* monoclinic TiTaO3 (P21, no. 4): r2SCAN+U magnetic moment per atom 0.0 μ_B/atom
* TeO2F2 (P21/c): r2SCAN+rVV10, Reuss's bound at 300 K Reuss bulk modulus KR at 300 K (r2SCAN) 26.8 GPa
* monoclinic CuSnP (C2/m, no. 12): r2SCAN+rVV10 calculated density 5.75 g/cm3, energy relative to competing phases 100 meV atom⁻¹, E_coh 3.71 eV atom⁻¹, density of states at the Fermi level 0.08 per eV per atom
* CoBeB (Cc): mBJ calculated Tran–Blaha modified Becke–Johnson (TB-mBJ) electronic band gap 0.00 eV
* Re2Ru3Os2Ir5 (Amm2): the RPA on the volume (on r2SCAN's orbitals) equilibrium volume V0 within the random phase approximation (RPA) 14.06 Å³/atom
* orthorhombic Co2N (dicobalt nitride) (Pnnm, no. 58), double counting: fixed, bands: pbesol, kelvin: 600: PBEsol+DMFT at 600 K with a fixed double counting minimum of the magnetic-ion character at the VBM and at the CBM (DMFT, 0 if gapless or if the gap is set by a wide band) 0.00 %
* monoclinic NaCr3O8 (P21/c, no. 14): r2SCAN+U formation enthalpy -1.9 eV atom⁻¹
* monoclinic LaAgRuO4 (P21/c, no. 14): DFT (r2SCAN) calculated density 7.20 g/cm3, energy relative to competing phases 203 meV atom⁻¹, E_coh 5.24 eV atom⁻¹
* orthorhombic ScMnSi2 (Pmmn, no. 59): DFT (r2SCAN) bulk modulus B 108 GPa
* cubic Fe3Si (triiron silicide) (Pm-3n, no. 223), (100)-oriented surface: DFT (r2SCAN) surface energy per unit area 2.3 J/m^2
* orthorhombic SrLa2Re4O12 (Pmm2, no. 25): hybrid DFT (HSE06) largest local moment 1.46 Bohr magnetons, magnetization 0.56 T
* tetragonal CaMn3O4 (I-42m, no. 121): DFT (r2SCAN) net magnetization after relaxing the spin orientations 0.07 T, net magnetic moment per magnetic atom with unconstrained spin directions 0.22 Bohr magnetons
* TaNb2N5 (Cmcm), (001) surface: DFT (r2SCAN) surface energy per unit area 1.3 J/m^2
* ReFeNi2 (P-1): DFT (r2SCAN) (remark: the magnetic order is undecided) magnetic moment per atom 0.9 μ_B/atom
* orthorhombic Fe2Rh2H (Cmce, no. 64): DFT (r2SCAN) calculated density 9.41 g/cm3, energy relative to competing phases 97 meV atom⁻¹, E_coh 4.60 eV atom⁻¹, density of states at the Fermi level 0.55 per eV per atom
* triclinic Cs4LiInSn3 (P1, no. 1): QSGW QSGW direct band gap 1.44 eV